An O atom (bonded to 2 Al at 1.71 to 1.75 Å with an angle of 132°; 0.0 Å from the defect's centre; 1.3 Å into the amorphous Al2O3 from the interface) at an O dangling bond (backed by two Al) (charge -1; 1.3 Å into the amorphous Al2O3 from the interface) in a stack of amorphous Al₂O₃ on single-layer WSe₂ was studied in PBEsol ΔSCF on HSE06+D3(BJ) geometries (remark: atoms' shifts narrowly missed their lab check; one small model of the interface), where its O 1s chemical shift relative to the same atom in the absence of the defect equals -3.47 eV, its initial-state part of the defect-induced O 1s BE shift (same atom, with vs. without the defect) equals -2.84 eV and its final-state contribution to the O 1s core-level shift relative to the same atom without the defect equals -0.63 eV.

Within rev-vdW-DF2, the band of the antisymmetric Hf-N stretch of N bonded to two C and Hf (mixed with the rock of CH3 bonded to C; one mode per cell) at the reacting site after the step Si-H* + Hf(NEtMe)4 → Si-Hf(NEtMe)3* + HNEtMe on H/Si(111) at 1 ML coverage (one H atop each surface Si) (cell covering 1.2 square nanometres) (remark: not checked against measurements; the product may have lower forms) is found to have an integrated IR absorption intensity per cell, polarised along the surface normal of 0.0 km/mol.

Within HSE06, interstitial-type O defect near the boundary of non-crystalline Al₂O₃ on non-crystalline InGaZn₄O₇ (at a depth of 5.7 Å in amorphous InGaZn₄O₇ from interface 1, bonded to 1 Ga + 2 Zn for q = +1 and to 3 Ga for q = -2) (remark: one site in one model; the defect moves or rebonds away from this site; this method missed its lab check) is found to have a (+1/0) charge transition level above the VBM of amorphous InGaZn₄O₇ of 1.12 eV, a separation between the amorphous InGaZn₄O₇ conduction-band edge and the +1/0 trap level, E_C − E_t of 1.35 eV, a (+1/0) charge transition level above the VBM of amorphous Al₂O₃ of 0.90 eV and a separation between the amorphous Al₂O₃ conduction-band edge and the +1/0 trap level, E_C − E_t of 4.54 eV.

Within r2SCAN, interstitial oxygen in amorphous indium gallium oxide (In:Ga = 2:1) (where the defect of charge 0 is a peroxide species, first O coordinated to Ga at 1.92 Å and In at 2.18 Å, second to In at 2.15 and 2.26 Å) (remark: a learned potential made the glass; not checked against measurements, and a related check on crystals missed; one site in one model) is found to have a (0/2-) transition level above the valence band of 0.79 eV.

Within LAK on r2SCAN geometries, Ge-substituted InAlP₂ (P-4m2, 6.25% of In atoms replaced, dopant density 6.8×10²⁰ cm⁻³) (atomically ordered alloy, neutral dopants on a regular lattice, r2SCAN cell of the dopant-free crystal, SOC off) (remark: not checked against measurements) is found to have a theoretical host E_g without dopants of 2.325 eV.

the aqueous conversion of [Hf(C2H3O2)(OH)2(H2O)4]⁺ (distorted dodecahedral, singlet, ligand bound by 2 carboxyl O) to [Hf(C2H3O2)(OH)2(H2O)2]⁺ (octahedral, singlet, ligand bound by 2 carboxyl O) (balanced by liquid water; ligand, in any protonation state: acetate) was studied in LC-ωPBE-D3(BJ)/SMD//B3LYP-D4 with no outer waters (remark: not checked against measurements), where its standard Gibbs free energy change at 25 °C equals -6.6 kJ mol⁻¹.

A C atom (in C4H13N2Si; bonded to 3 H and C; one of 2 alike) of the adsorbed product of the step N-SiH2(NEt2)* + NH2 → N-SiH(NH2)(NEt2)* + H (earlier: SiH2(NEt2)2 binds at N-H and loses NEt2 as HNEt2) on β-Si₃N₄(0001) termination carrying 6.0 NH₂ + 6.0 NH per nm² (adsorbate coverage of 0.67 per nm²) was studied in HSE06 ΔSCF on r2SCAN+rVV10 geometries (remark: not checked against measurements; the product may have lower forms), where its shift in C 1s core-electron binding energy from that of C bonded to 3 H and C in gas-phase SiH2(NEt2)2 equals -0.96 eV.

Within r2SCAN ΔSCF, an O atom (neighbours Zn at 1.89 Å (which has 4 O), Ga at 1.95 Å (5 O), In at 2.14 Å (5 O); 2.35 Å from the defect) at interstitial H (charge -1; as H on metal; nearest metals Zn at 1.6 Å, In at 2.0 Å, Zn at 2.4 Å, Zn at 2.6 Å and Zn at 3.2 Å) in amorphous In-Ga-Zn-O (In:Ga:Zn = 5:1:6) (remark: not checked against measurements; a learned potential made the glass; usually not the lowest form at this charge; includes a lasting rearrangement of the glass; without the cell's charged background, about 0.2 eV higher per unit of positive charge) is found to have an O 1s core-level binding energy shift relative to the O average in the defect-free film of -0.65 eV.